Simulation summary

At the DFT (PBEsol) level, K2Rb2CdP2 in R3m shows a compression modulus of 17 GPa.
At the DFT (r2SCAN) level, a (11-20) film of YNi2Ga (about 12 Å thick (on the ordered crystal's own axes), with Sn for the outermost Ga) shows an E_vac − EF of 4.3 eV.
According to DFT (r2SCAN), a neutral Ga vacancy in Sr4Zn3Ga in Pmm2 (32-atom cell, from the pure elements) has an energy of formation of 1.4 eV.
At the DFT (r2SCAN) level, the (110) surface of Y5NiAu4 in P4/mmm, no. 123 (7.5 Å film) shows a mean nearest-neighbour distance of 2.949 Å, a film thickness measured between the outermost atomic centers of 5.124 Å and a min. internuclear distance of 2.666 Å.